[PBEsol] LuMo6S8 in R-3 (remark: doubtful): density of states within about 0.4 eV of the Fermi level = 0.270 states/eV per atom